{"formula": "cyclic adsorbate cyclo[CH2CH2CHCHCH2CHCHCH] on a Rh(111) slab", "xc": "rev-vdW-DF2", "shortest C–Rh bond length between adsorbate and surface [angstrom]": 2.12, "d_max(C-C) within the adsorbate [angstrom]": 1.52}